Calculated properties

r2SCAN meta-GGA gives triclinic NaEuP3O9 (P-1) a site moments (Eu) of 6.76 μB.